DFT results

Task: estimate the GGA-PBEsol result for Zr2NiAl3(02-21) in #166 (no spin).
Answer: specific surface energy 1.92 J/m²

Q: What does PBEsol+DMFT at 600 K with a fixed double counting, paramagnetic give for monoclinic Co3Se4 (double counting: fixed, bands: pbesol, kelvin: 600)?
A: The energy gap from paramagnetic DMFT is 0.0 eV, the m*/m_band (DMFT) is 1.45, the DMFT-calculated electronic heat capacity coefficient per f.u. is 14.3 mJ/(mol K²), the largest screened local moment along one axis from paramagnetic DMFT is 0.34 μ_B and the largest single-axis instantaneous local moment from dynamical mean-field theory is 1.43 μ_B.

Task: estimate the r²SCAN result for Sm2FeGe4 in #38.
Answer: formation energy from the elements -0.61 eV atom⁻¹

Q: What does r²SCAN give for CaZrP2 in #166?
A: The mass density is 3.77 g cm⁻³, the signed distance to the hull of all other phases (positive above) is -62 meV atom⁻¹, the cohesive energy (E_coh) is 5.12 eV atom⁻¹ and the DOS at the Fermi level is 0.11 per eV per atom.

Task: estimate the r²SCAN result for LaAg2GaGe in #129.
Answer: mass density 7.84 g cm⁻³, signed distance to the hull of all other phases (positive above) 54 meV atom⁻¹, cohesive energy (E_coh) 3.74 eV atom⁻¹ and DOS at the Fermi level 0.37 per eV per atom

Task: estimate the r²SCAN result for Y2OsGa3 in #194.
Answer: atomic volume 18.5 Å³ per atom

Q: What does a learned potential, at 300 K with vibrations, on a structure that the potential relaxed and DFT didn't give for chalcopyrite-type ZnSiP2?
A: The MLIP atomic volume at room temperature with phonon contributions is 19.02 Å³ per atom.

Q: What does r²SCAN give for LiCaFeN2(20-1) in #12?
A: The valence band maximum below the vacuum level is 3.10 eV.

Q: What does the RPA on the volume (on PBEsol's orbitals) give for Na4WO5 in #2?
A: The V_0 (RPA) is 11.96 Å³ per atom.

Q: What does r²SCAN give for Ca4P6O19 in P-1?
A: The formation energy from the elements is -2.83 eV atom⁻¹.

Q: What does r²SCAN give for HfNi5(100) in #216?
A: The specific surface energy is 2.41 J/m².

Q: What does r²SCAN give for AuCu3-type UIn3?
A: The magnetic moment is 0.00 Bohr magnetons per atom.

Task: estimate the r²SCAN result for CaAsP2(01-1) in #2.
Answer: specific surface energy 0.71 J/m²

Task: estimate the r2SCAN+U result for V25O32 in P1.
Answer: computed band gap 0.25 eV

Q: What does r²SCAN give for the (11-1) surface of Fe4Ti2O9 in Cc?
A: The specific surface energy is 1.11 J/m².

Task: estimate the r²SCAN result for CoZn3 in I4/mmm.
Answer: mass density 8.33 g cm⁻³, signed distance to the hull of all other phases (positive above) 34 meV atom⁻¹, cohesive energy (E_coh) 2.32 eV atom⁻¹ and DOS at the Fermi level 0.13 per eV per atom

Q: What does revTPSS give for Tc2FeAl3 in #47?
A: The magnetic moment is 0.00 Bohr magnetons per atom.

Q: What does r2SCAN+rVV10 give for Cd3MnTe4 in Pmm2?
A: The formation energy from the elements is -0.52 eV atom⁻¹.

Q: What does r²SCAN give for Mn4Fe2Ga3(01-12) in #164?
A: The specific surface energy is 1.49 J/m².

Q: What does r²SCAN give for Hf6NiAl2 in #40?
A: The rigidity modulus is 74 GPa and the elastic modulus is 185 GPa.

Task: estimate the G0W0 from r2SCAN result for monoclinic ZnWO4.
Answer: computed direct–fundamental quasiparticle gap difference (G₀W₀, electron–hole interaction neglected) 0.00 eV

Q: What does HSE give for Ba2(BO3)Br in #164?
A: The computed smallest direct gap is 4.89 eV.

Task: estimate the r²SCAN result for CePt3Si in #99.
Answer: computed band gap 0.00 eV
In the lab, it shows a band gap of 0 eV (tetragonal P4mm, a metal, no gap).

Task: estimate the r²SCAN result for CsH2PO2 in Pnma.
Answer: mass density 2.96 g cm⁻³, signed distance to the hull of all other phases (positive above) 41 meV atom⁻¹ and cohesive energy (E_coh) 3.85 eV atom⁻¹

Q: What does r2SCAN+rVV10 give for Ni2ZnGe in #225?
A: The formation energy from the elements is -0.23 eV atom⁻¹.

Q: What does r²SCAN give for RbN2(010) in #71?
A: The E_vac − E_F is 1.16 eV.

Task: estimate the r²SCAN result for NaFe4B4 in #86.
Answer: rigidity modulus 107 GPa and elastic modulus 256 GPa

Task: estimate the spin-polarised G0W0 from r2SCAN result for VB2O4 in #15 (start: r²SCAN).
Answer: lowest empty d level relative to the conduction band minimum (G0W0 on top of r²SCAN) 0.00 eV

Task: estimate the r2SCAN, under hydrostatic pressure result for PbGa2O4 in #40.
Answer: bulk modulus B under hydrostatic conditions 66.4 GPa

Q: What does r²SCAN give for NaPbScO4 in #26?
A: The atomic volume is 12.7 Å³ per atom.

Task: estimate the r²SCAN result for Ti3Tc2Sn in #164.
Answer: rigidity modulus 85 GPa and elastic modulus 220 GPa

Task: estimate the an optimally tuned hybrid (PBE-based) result for beta-Li2TiO3.
Answer: computed smallest vertical gap minus fundamental gap at the optimally tuned hybrid level 0.20 eV, SR exact-exchange weight from optimal tuning 24.9 % and Wannier function spread (tuning orbital) 1.04 Å²